DFT results

DFT (r2SCAN) run on Ga3AlN4 (Cm), neutral Ga vacancy, site 2a at 0.25 0 0.58, Ga-rich finished: unrelaxed E_form = 8.00 eV, Δμ_tot = 3 Bohr magnetons
r2SCAN+rVV10 run on trigonal Bi2Pt (#157) finished: layer strain upon isolation from the bulk = -1.1 %, interlayer d-spacing of the bulk = 6.21 Å, d_min (interlayer, atom to atom) = 3.52 Å
r2SCAN with HSE06 band edges run on Ga2GeSe (I-42d), Si on Ga's site, in the growth that favours it most finished: formation energy E_f of the defect with charge +1 for a Fermi level at the top of the valence band = 0.33 eV, formation energy E_f of the defect with charge 0 for a Fermi level at the top of the valence band = 1.53 eV, formation energy E_f of the defect with charge -1 for a Fermi level at the top of the valence band = 3.19 eV
r2SCAN with HSE06 band edges run on SiC (P63mc), C vacancy, site 2a at 0 0 0.17, in the growth that favours it most (remark: further charges may be stable) finished: defect formation energy with E_F halfway between the VBM and CBM = 3.64 eV
r2SCAN+rVV10 run on YMgScSe4 (Imma), (011) surface, ending in half a plane of Y over Mg, from the bulk band edges finished: E_vac − E_CBM = 3.5 eV
hybrid DFT (HSE06) run on Bi2Ge3O9 (P63/m), Sb on Ge's site finished: trap level E_t − E_v (+/-) = 2.51 eV, trap depth E_c − E_t (+/-) = 2.02 eV
r2SCAN+rVV10 run on monoclinic Sr4Te3S (010) (#13), terminated by 2 Te over 2 Sr, from the bulk band edges finished: VBM depth below vacuum = 4.9 eV
DFT (r2SCAN) run on hexagonal ZnCaOS (11-20) (#186), terminated by ZnCaOS over ZnCaOS finished: theoretical surface gap = 3.39 eV